When Sc29S35 [No. 148] is calculated with r²SCAN+rVV10, the formation enthalpy is -2.16 eV/atom.
We ran DFT-r2SCAN on rock-salt TaC [No. 225] and found that its incompressibility is 341 GPa. Experiment gives it a bulk modulus of 330 GPa.